Relaxed structures from a DFT study of interstitial Ar at the 90° Shockley partial in Si (Fd-3m)

They can include metastable forms and reference structures, such as a clean host or a free molecule. Learned potentials proposed many of the starting structures, and made any amorphous part.

The host after the guest has left (Si576), relaxed in r2SCAN:
576
Lattice="18.8433 -18.9121 -0.0004 21.0148 18.9121 -0.0003 0 0 15.3992" pbc="T T T"
Si 16.457 -12.986 0.048
Si 23.081 -12.99 0.042
Si 18.673 -12.199 0.039
Si 25.255 -12.159 0.032
Si 11.933 -9.849 0.038
Si 14.173 -9.048 0.003
Si 31.838 -2.982 0.05
Si 26.236 6.66 0.003
Si 26.261 9.049 0.022
Si 21.786 9.856 0.003
Si 28.496 9.858 0.044
Si 21.757 12.216 0.033
Si 17.359 12.985 0.012
Si 23.969 13.01 0.048
Si 17.273 15.336 0.048
Si 21.002 -16.149 0.098
Si 16.553 -15.345 0.086
Si 7.476 -6.654 0.057
Si 9.707 -5.787 0.051
Si 9.696 -3.371 0.069
Si 5.069 -2.743 0.106
Si 37.986 -0.393 0.147
Si 35.358 2.757 0.097
Si 8.642 2.896 0.125
Si 30.735 3.376 0.082
Si 4.335 3.57 0.099
Si 30.722 5.793 0.061
Si 32.952 6.664 0.057
Si 23.872 15.368 0.085
Si 19.44 16.159 0.071
Si 2.476 0.407 0.183
Si 35.75 0.406 0.176
Si 4.734 -0.388 0.256
Si 31.417 -0.718 0.443
Si 9.084 0.619 0.531
Si 11.353 0.626 1.424
Si 29.243 -0.81 1.482
Si 28.709 -3.069 1.657
Si 15.739 -0.4 1.691
Si 28.526 -9.805 1.85
Si 30.774 -6.848 1.787
Si 26.381 -5.92 1.842
Si 26.454 -3.58 1.817
Si 13.15 -3.475 1.825
Si 19.918 -3.539 1.837
Si 15.451 -2.745 1.821
Si 22.159 -2.732 1.832
Si 22.485 -0.387 1.827
Si 18 0.391 1.76
Si 24.784 0.411 1.837
Si 18.284 2.739 1.821
Si 11.772 2.907 1.78
Si 13.988 3.587 1.8
Si 20.519 3.55 1.844
Si 14.055 5.924 1.83
Si 11.923 9.76 1.823
Si 15.299 -9.836 1.932
Si 21.951 -9.843 1.917
Si 17.532 -9.053 1.919
Si 24.148 -9.038 1.904
Si 17.57 -6.69 1.878
Si 24.176 -6.694 1.868
Si 32.956 -6.052 1.916
Si 13.088 -5.855 1.881
Si 19.805 -5.898 1.871
Si 24.978 2.758 1.878
Si 27.278 3.444 1.92
Si 27.349 5.841 1.932
Si 20.631 5.909 1.875
Si 16.262 6.69 1.861
Si 22.862 6.706 1.894
Si 9.686 6.792 1.851
Si 16.29 9.031 1.889
Si 22.899 9.07 1.923
Si 18.483 9.847 1.909
Si 25.128 9.863 1.936
Si 18.451 12.2 1.941
Si 17.69 -16.142 2.019
Si 19.887 -15.347 2.016
Si 13.093 -13.016 1.986
Si 19.785 -12.992 1.97
Si 15.32 -12.207 1.969
Si 21.983 -12.197 1.961
Si 10.816 -9.025 1.964
Si 10.829 -6.62 1.963
Si 6.32 -5.88 1.984
Si 32.934 -3.736 1.953
Si 6.246 -3.509 2.019
Si 35.033 -2.783 1.978
Si 8.467 -2.646 2.029
Si 31.957 2.643 2.031
Si 5.433 2.77 2.034
Si 34.175 3.523 2.018
Si 7.563 3.659 2.038
Si 7.506 5.99 1.963
Si 29.599 6.627 1.976
Si 29.611 9.035 1.969
Si 25.106 12.231 1.966
Si 20.644 13.004 1.961
Si 20.541 15.36 2
Si 22.735 16.158 2.017
Si 1.409 -0.396 2.104
Si 34.734 -0.423 2.111
Si 39.015 0.41 2.092
Si 32.499 0.309 2.213
Si 5.8 0.423 2.206
Si 8.081 -0.31 2.39
Si 12.372 -0.306 3.418
Si 29.734 -3.893 3.605
Si 14.666 0.399 3.593
Si 29.691 -6.168 3.714
Si 25.442 -2.711 3.747
Si 12.027 -2.647 3.742
Si 19.068 -0.402 3.69
Si 21.315 0.412 3.706
Si 14.997 2.742 3.717
Si 17.219 3.531 3.749
Si 10.771 3.753 3.732
Si 18.643 -9.84 3.849
Si 25.229 -9.829 3.832
Si 27.426 -9.057 3.78
Si 20.859 -9.045 3.838
Si 14.201 -6.667 3.81
Si 20.896 -6.686 3.8
Si 27.442 -6.738 3.761
Si 16.457 -5.904 3.796
Si 23.112 -5.878 3.789
Si 16.555 -3.542 3.752
Si 23.22 -3.519 3.759
Si 18.816 -2.754 3.753
Si 21.599 2.763 3.769
Si 23.856 3.565 3.791
Si 17.328 5.886 3.783
Si 23.965 5.927 3.82
Si 10.781 6.058 3.765
Si 13.003 6.723 3.761
Si 19.54 6.696 3.803
Si 26.214 6.71 3.831
Si 13.012 9.041 3.768
Si 19.576 9.054 3.832
Si 15.212 9.808 3.822
Si 21.003 -16.15 3.949
Si 16.549 -15.35 3.938
Si 16.455 -12.989 3.899
Si 23.082 -12.991 3.892
Si 18.671 -12.2 3.89
Si 25.255 -12.161 3.883
Si 11.931 -9.846 3.888
Si 14.171 -9.048 3.852
Si 7.477 -6.648 3.905
Si 9.709 -5.783 3.9
Si 9.698 -3.368 3.918
Si 31.861 -2.991 3.87
Si 29.288 -0.792 3.933
Si 25.715 -0.352 3.872
Si 28.345 2.773 3.946
Si 30.716 3.376 3.942
Si 4.336 3.569 3.949
Si 30.718 5.797 3.909
Si 32.948 6.667 3.907
Si 26.25 9.083 3.856
Si 21.788 9.855 3.851
Si 28.496 9.866 3.89
Si 15.19 12.138 3.858
Si 21.758 12.214 3.883
Si 17.355 12.99 3.871
Si 23.971 13.006 3.898
Si 17.26 15.342 3.914
Si 23.873 15.365 3.936
Si 19.43 16.16 3.933
Si 5.069 -2.744 3.957
Si 37.95 -0.395 4.027
Si 2.478 0.406 4.037
Si 35.352 2.752 3.951
Si 8.644 2.896 3.976
Si 31.571 -0.668 4.125
Si 4.736 -0.389 4.108
Si 35.691 0.393 4.071
Si 9.088 0.618 4.381
Si 27.758 0.623 4.739
Si 28.721 -2.797 5.347
Si 11.358 0.624 5.274
Si 15.741 -0.401 5.544
Si 26.514 -3.534 5.628
Si 18 0.39 5.616
Si 11.775 2.905 5.631
Si 28.526 -9.805 5.702
Si 30.761 -6.827 5.677
Si 17.56 -6.696 5.727
Si 24.195 -6.671 5.711
Si 13.09 -5.852 5.731
Si 19.792 -5.905 5.719
Si 26.406 -5.886 5.681
Si 13.153 -3.473 5.675
Si 19.895 -3.548 5.684
Si 15.454 -2.746 5.672
Si 22.125 -2.737 5.678
Si 22.286 -0.38 5.67
Si 24.484 0.445 5.68
Si 18.282 2.737 5.673
Si 24.933 2.792 5.732
Si 13.992 3.584 5.651
Si 20.514 3.551 5.697
Si 14.058 5.921 5.684
Si 20.631 5.909 5.727
Si 16.265 6.687 5.713
Si 22.859 6.712 5.748
Si 9.687 6.792 5.702
Si 16.293 9.028 5.745
Si 11.917 9.776 5.698
Si 13.085 -13.022 5.835
Si 19.789 -12.988 5.82
Si 15.313 -12.213 5.818
Si 21.987 -12.191 5.811
Si 15.293 -9.841 5.781
Si 21.959 -9.834 5.766
Si 17.526 -9.058 5.768
Si 10.818 -9.015 5.814
Si 24.157 -9.021 5.751
Si 10.832 -6.613 5.813
Si 32.935 -6.012 5.784
Si 6.322 -5.88 5.835
Si 32.884 -3.683 5.838
Si 35 -2.77 5.844
Si 27.205 3.675 5.789
Si 7.508 5.99 5.814
Si 27.299 6.003 5.798
Si 29.594 6.651 5.825
Si 22.899 9.073 5.775
Si 29.614 9.051 5.818
Si 18.485 9.846 5.761
Si 25.128 9.863 5.792
Si 18.451 12.201 5.795
Si 25.108 12.23 5.819
Si 20.645 13.003 5.813
Si 17.692 -16.141 5.869
Si 19.89 -15.345 5.866
Si 6.248 -3.509 5.869
Si 8.469 -2.646 5.88
Si 39.017 0.411 5.946
Si 31.937 2.652 5.879
Si 5.436 2.77 5.885
Si 34.166 3.516 5.866
Si 7.565 3.659 5.889
Si 20.541 15.358 5.853
Si 22.735 16.156 5.869
Si 1.41 -0.397 5.955
Si 34.583 -0.427 6
Si 32.27 0.292 6.129
Si 5.804 0.423 6.056
Si 8.085 -0.31 6.24
Si 27.73 0.497 7.191
Si 12.375 -0.307 7.27
Si 29.652 -3.661 7.396
Si 14.669 0.396 7.447
Si 29.647 -5.99 7.535
Si 27.434 -9.039 7.626
Si 20.891 -6.69 7.645
Si 27.444 -6.715 7.601
Si 16.454 -5.907 7.648
Si 23.106 -5.883 7.63
Si 16.552 -3.545 7.606
Si 23.216 -3.528 7.591
Si 18.811 -2.757 7.609
Si 25.436 -2.719 7.551
Si 12.029 -2.648 7.593
Si 19.039 -0.403 7.57
Si 25.563 -0.354 7.57
Si 21.268 0.419 7.606
Si 14.999 2.737 7.569
Si 21.585 2.767 7.631
Si 17.221 3.527 7.602
Si 10.773 3.753 7.582
Si 17.331 5.881 7.634
Si 10.782 6.057 7.616
Si 13.005 6.721 7.615
Si 13.013 9.039 7.625
Si 16.452 -12.991 7.747
Si 23.086 -12.986 7.741
Si 18.669 -12.202 7.738
Si 25.259 -12.151 7.73
Si 11.928 -9.848 7.737
Si 18.641 -9.842 7.697
Si 25.236 -9.815 7.679
Si 14.168 -9.05 7.702
Si 20.857 -9.047 7.685
Si 14.199 -6.669 7.661
Si 28.313 2.759 7.664
Si 23.839 3.578 7.657
Si 23.957 5.939 7.681
Si 19.542 6.694 7.656
Si 26.196 6.75 7.728
Si 19.578 9.053 7.683
Si 26.243 9.11 7.736
Si 15.21 9.816 7.67
Si 21.79 9.855 7.705
Si 28.496 9.87 7.746
Si 15.183 12.149 7.707
Si 21.76 12.214 7.734
Si 17.351 12.994 7.721
Si 21.006 -16.148 7.798
Si 16.547 -15.351 7.785
Si 7.479 -6.646 7.757
Si 9.71 -5.782 7.751
Si 9.7 -3.367 7.769
Si 31.788 -2.883 7.758
Si 5.072 -2.744 7.807
Si 35.348 2.754 7.797
Si 8.646 2.896 7.826
Si 30.694 3.379 7.774
Si 4.339 3.573 7.798
Si 30.706 5.799 7.757
Si 32.941 6.663 7.755
Si 23.973 13.005 7.751
Si 17.251 15.349 7.766
Si 23.876 15.364 7.787
Si 19.424 16.161 7.782
Si 37.927 -0.396 7.863
Si 2.482 0.407 7.885
Si 35.657 0.393 7.906
Si 4.739 -0.389 7.957
Si 31.28 -0.609 8.121
Si 9.092 0.619 8.231
Si 28.978 -0.569 8.908
Si 11.36 0.623 9.125
Si 28.641 -2.864 9.334
Si 15.731 -0.403 9.407
Si 28.526 -9.794 9.548
Si 30.733 -6.757 9.484
Si 26.38 -5.913 9.522
Si 26.437 -3.572 9.48
Si 13.151 -3.476 9.528
Si 19.909 -3.546 9.534
Si 15.451 -2.749 9.526
Si 22.146 -2.738 9.523
Si 22.352 -0.383 9.519
Si 17.985 0.389 9.49
Si 24.581 0.433 9.522
Si 18.279 2.736 9.531
Si 11.776 2.905 9.482
Si 13.994 3.578 9.502
Si 14.061 5.913 9.531
Si 9.689 6.8 9.55
Si 11.904 9.827 9.522
Si 15.295 -9.84 9.631
Si 21.952 -9.841 9.614
Si 17.528 -9.056 9.617
Si 24.149 -9.032 9.599
Si 17.564 -6.694 9.577
Si 24.174 -6.687 9.558
Si 32.922 -5.989 9.623
Si 13.088 -5.856 9.582
Si 19.798 -5.903 9.568
Si 24.943 2.774 9.574
Si 27.236 3.538 9.61
Si 20.511 3.552 9.56
Si 20.628 5.91 9.584
Si 27.321 5.907 9.63
Si 16.266 6.685 9.561
Si 22.856 6.713 9.61
Si 16.295 9.027 9.588
Si 22.899 9.075 9.632
Si 18.486 9.846 9.61
Si 18.452 12.201 9.641
Si 17.689 -16.142 9.716
Si 19.887 -15.347 9.713
Si 13.086 -13.019 9.682
Si 19.785 -12.991 9.668
Si 15.314 -12.211 9.667
Si 21.984 -12.195 9.659
Si 10.815 -9.022 9.665
Si 10.83 -6.618 9.664
Si 6.323 -5.88 9.688
Si 32.861 -3.656 9.677
Si 6.251 -3.508 9.719
Si 34.988 -2.763 9.693
Si 8.471 -2.646 9.73
Si 31.939 2.658 9.721
Si 5.437 2.773 9.733
Si 34.167 3.519 9.71
Si 7.566 3.665 9.736
Si 7.51 5.997 9.661
Si 29.592 6.636 9.677
Si 29.611 9.04 9.67
Si 25.124 9.876 9.663
Si 25.107 12.239 9.68
Si 20.646 13.004 9.662
Si 20.542 15.36 9.699
Si 22.737 16.156 9.716
Si 1.404 -0.397 9.797
Si 39.005 0.409 9.782
Si 34.59 -0.42 9.854
Si 5.809 0.426 9.903
Si 32.293 0.308 10.004
Si 8.087 -0.309 10.089
Si 12.37 -0.308 11.126
Si 28.047 0.316 11.072
Si 29.649 -3.718 11.313
Si 25.756 -0.389 11.349
Si 14.664 0.394 11.307
Si 29.649 -6.033 11.406
Si 23.217 -3.528 11.449
Si 25.441 -2.736 11.417
Si 12.027 -2.649 11.444
Si 19.071 -0.405 11.422
Si 14.997 2.735 11.422
Si 10.771 3.755 11.43
Si 13.001 6.73 11.447
Si 13.008 9.05 11.443
Si 18.642 -9.841 11.547
Si 25.231 -9.819 11.528
Si 20.858 -9.047 11.535
Si 27.429 -9.043 11.475
Si 14.202 -6.669 11.512
Si 20.894 -6.689 11.497
Si 27.433 -6.72 11.451
Si 16.458 -5.905 11.499
Si 23.11 -5.885 11.483
Si 16.559 -3.544 11.456
Si 18.823 -2.757 11.459
Si 21.318 0.408 11.455
Si 28.39 2.653 11.479
Si 21.601 2.76 11.482
Si 17.219 3.527 11.457
Si 23.859 3.56 11.506
Si 17.33 5.881 11.485
Si 23.967 5.921 11.531
Si 10.78 6.06 11.462
Si 19.54 6.695 11.51
Si 19.578 9.053 11.533
Si 15.208 9.815 11.507
Si 15.183 12.145 11.535
Si 21.005 -16.147 11.645
Si 16.547 -15.349 11.633
Si 16.453 -12.989 11.596
Si 23.084 -12.987 11.59
Si 18.67 -12.201 11.588
Si 25.257 -12.154 11.58
Si 11.931 -9.849 11.587
Si 14.171 -9.049 11.552
Si 7.478 -6.651 11.608
Si 9.709 -5.786 11.602
Si 9.698 -3.37 11.62
Si 31.785 -2.899 11.617
Si 35.349 2.754 11.645
Si 30.722 3.376 11.625
Si 4.338 3.572 11.647
Si 30.716 5.795 11.609
Si 26.22 6.692 11.563
Si 32.947 6.663 11.605
Si 26.254 9.071 11.579
Si 21.789 9.855 11.557
Si 28.496 9.862 11.596
Si 21.761 12.214 11.584
Si 17.35 12.994 11.564
Si 23.972 13.009 11.606
Si 17.255 15.348 11.606
Si 23.877 15.367 11.637
Si 19.427 16.162 11.626
Si 5.073 -2.743 11.654
Si 37.938 -0.394 11.71
Si 2.486 0.408 11.724
Si 8.643 2.899 11.674
Si 4.741 -0.388 11.8
Si 35.673 0.395 11.754
Si 31.327 -0.623 12.016
Si 9.084 0.621 12.081
Si 29.071 -0.613 12.969
Si 11.351 0.626 12.974
Si 28.668 -2.908 13.247
Si 30.756 -6.82 13.327
Si 26.45 -3.581 13.349
Si 15.747 -0.403 13.258
Si 18.011 0.387 13.34
Si 24.724 0.401 13.332
Si 11.771 2.907 13.33
Si 13.987 3.586 13.346
Si 28.523 -9.799 13.397
Si 17.568 -6.692 13.428
Si 24.176 -6.69 13.412
Si 13.089 -5.856 13.432
Si 19.803 -5.901 13.419
Si 26.383 -5.921 13.38
Si 13.153 -3.476 13.377
Si 19.916 -3.542 13.387
Si 15.456 -2.747 13.376
Si 22.157 -2.737 13.379
Si 22.447 -0.388 13.352
Si 18.287 2.736 13.381
Si 24.981 2.749 13.415
Si 20.521 3.546 13.408
Si 27.286 3.458 13.441
Si 14.055 5.923 13.371
Si 20.633 5.906 13.433
Si 16.262 6.688 13.406
Si 9.685 6.797 13.399
Si 16.292 9.028 13.429
Si 11.915 9.782 13.366
Si 13.089 -13.02 13.533
Si 19.787 -12.99 13.518
Si 15.317 -12.21 13.517
Si 21.985 -12.195 13.509
Si 15.297 -9.839 13.481
Si 21.952 -9.841 13.465
Si 17.53 -9.055 13.468
Si 10.816 -9.025 13.515
Si 24.149 -9.034 13.451
Si 10.83 -6.62 13.514
Si 32.936 -6.023 13.462
Si 6.321 -5.882 13.537
Si 32.892 -3.698 13.505
Si 35.006 -2.773 13.538
Si 27.345 5.849 13.47
Si 7.506 5.993 13.511
Si 29.599 6.627 13.526
Si 22.864 6.704 13.457
Si 29.612 9.033 13.52
Si 22.901 9.067 13.48
Si 18.483 9.847 13.455
Si 25.132 9.853 13.504
Si 18.453 12.2 13.483
Si 25.109 12.224 13.526
Si 20.646 13.004 13.507
Si 20.547 15.359 13.542
Si 17.691 -16.139 13.564
Si 19.888 -15.345 13.563
Si 6.247 -3.51 13.569
Si 8.467 -2.647 13.579
Si 1.42 -0.393 13.639
Si 39.033 0.415 13.618
Si 31.953 2.643 13.581
Si 5.434 2.771 13.583
Si 34.174 3.517 13.563
Si 7.563 3.662 13.586
Si 22.739 16.16 13.562
Si 34.633 -0.425 13.707
Si 5.8 0.424 13.755
Si 8.08 -0.31 13.939
Si 32.351 0.294 13.873
Si 12.366 -0.307 14.969
Si 29.709 -3.832 15.144
Si 28.122 0.276 15.111
Si 14.658 0.401 15.145
Si 29.673 -6.122 15.248
Si 25.812 -0.4 15.249
Si 27.425 -9.051 15.329
Si 20.897 -6.687 15.348
Si 27.434 -6.731 15.309
Si 16.461 -5.903 15.348
Si 23.114 -5.884 15.337
Si 16.563 -3.541 15.306
Si 23.226 -3.526 15.307
Si 18.828 -2.753 15.308
Si 25.453 -2.741 15.283
Si 12.025 -2.648 15.291
Si 19.115 -0.405 15.265
Si 21.389 0.4 15.295
Si 14.993 2.744 15.266
Si 21.619 2.755 15.327
Si 17.216 3.533 15.3
Si 23.879 3.544 15.345
Si 10.769 3.754 15.28
Si 17.325 5.888 15.332
Si 10.779 6.059 15.312
Si 13.003 6.718 15.3
Si 13.015 9.032 15.297
Si 18.644 -9.839 15.397
Si 25.229 -9.826 15.38
Si 20.86 -9.046 15.386
Si 14.204 -6.667 15.361
Si 28.413 2.632 15.375
Si 23.977 5.908 15.375
Si 19.537 6.698 15.353
Si 19.574 9.056 15.381
Si 15.213 9.802 15.356
Si 15.196 12.129 15.382
